Formula & Space group & Theory & Remark & Result \\
\hline
FrPuO4 & P4/mmm & r2SCAN meta-GGA & - & average electron effective mass 1.70 m_e \\
Pt6Zn5Si & Immm & r2SCAN meta-GGA & - & Si-site Vzz -0.61 ×10²¹ V/m²; quadrupole asymmetry parameter for silicon 0.83 \\
Li3Ca3Bi2Sb & P-62m & r²SCAN+rVV10 & - & E_form -1.00 eV/atom \\
monoclinic samarium disilicate (Sm2Si2O7) & No. 14 & r2SCAN meta-GGA & - & E_form -3.47 eV/atom \\
orthorhombic ZnAu2AgCa2 & No. 72 & r2SCAN meta-GGA & - & volume per atom 22.3 Å³/atom \\
orthorhombic AgVO5Se & No. 57 & r2SCAN meta-GGA & - & E_form -1.45 eV/atom \\
hexagonal ZnCaGe & No. 194 & r2SCAN meta-GGA & - & minimum Zn–Ge interatomic distance 2.46 angstrom; minimum Ca–Zn interatomic distance 3.21 angstrom \\
orthorhombic Al7Mg3Si4O22 & No. 38 & r2SCAN meta-GGA & - & valence-band separation Ev1 − Ev2 within the VBM spin channel 0.59 eV; splitting between the highest spin-up and highest spin-down valence states 0.60 eV \\
rhombohedral IrFeTi2Sb2 & No. 160 & r2SCAN meta-GGA & metallic, and in good metals electrons carry most of the heat & Pugh ratio (K/G) 2.05; longitudinal elastic wave velocity (vl) 4.98 km/s; shear wave velocity 2.71 km/s; mean acoustic wave velocity 3.02 km/s; θD 339 K; minimum lattice thermal conductivity 0.82 W/m·K \\
orthorhombic CdCu2SiTe2Se2 & No. 42 & r²SCAN+rVV10 & - & Si-site Vzz 0.35 ×10²¹ V/m²; quadrupole asymmetry parameter for silicon 0.64; Te-site Vzz 37.7 ×10²¹ V/m²; quadrupole asymmetry parameter for tellurium 0.58; Se-site Vzz 23.3 ×10²¹ V/m²; quadrupole asymmetry parameter for selenium 0.02 \\
trigonal Ga3Ca3Ge3O14 & No. 150 & r2SCAN meta-GGA & - & number of 4s electrons per gallium atom in filled states 0.5; occupied Ga 4s band center relative to the Fermi level -5.45 eV; number of 4p electrons per gallium atom in filled states 0.8; occupied Ga 4p band center relative to the Fermi level -3.29 eV; number of 4s electrons per germanium atom in filled states 0.6; occupied Ge 4s band center relative to the Fermi level -6.75 eV \\
monoclinic C8H18Cu2I2N2 & No. 14 & r²SCAN+rVV10 shifted to the HSE06 gap & - & zero-frequency electronic refractive index 1.76; clamped-ion dielectric permittivity ε(∞) 3.10; index of refraction at 589 nm 1.80; static electronic birefringence 0.039; birefringence at 589 nm 0.045; Abbe no. 32 \\